We ran ωB97M-V/SMD//B3LYP-D4 on the Si–N scission of a water-solvated silicon nitride cluster (Si(NH2)3-NH2) by HF in combination with the H3O⁺ cation (3 further explicit waters, etchant at 1 mol/L, its parts already together, associative path) (remark: this method missed its lab check) and found that its ΔG(separated reactants → product complex) at 25 °C is -214.1 kJ mol⁻¹. When HCl attack on an In(OH)2(H2O)-AsH2 cluster representing InAs with In–As bond rupture in aqueous medium (3 further explicit waters, etchant at 1 mol/L, its parts already together, a path on which the metal first binds the new group) is calculated with LC-ωPBE-D3(BJ)/SMD//B3LYP-D4 (remark: this method missed its lab check; includes the metal's uptake of water; the metal may hold too few waters), the ΔG(separated reactants → product complex) at 25 °C is -25.0 kJ mol⁻¹. We ran PBE0-D3(BJ)/SMD//B3LYP-D4 on the water-induced splitting of the Si–N linkage of Si(NH2)2F-NH2 (a molecular model of silicon nitride) in aqueous media (3 further explicit waters, in pure water, associative path) (remark: this method missed its lab check) and found that its ΔG(separated reactants → product complex) at 25 °C is -70.1 kJ mol⁻¹. When the aqueous cleavage of the In-O bond of [In(OH)3-OSi(OH)3]⁻ (a cluster model of a silicate of In) by H2O2 (keeping its O-O bond) (3 further explicit waters, etchant at 1 mol/L, a path on which the metal first binds the new group) is calculated with ωB97M-V/SMD//B3LYP-D4 (remark: this method missed its lab check; includes the metal's uptake of water; the metal may hold too few waters; forms with a further bridge, which can be much lower, were left out), the ΔG(separated reactants → product complex) at 25 °C is 13.8 kJ mol⁻¹.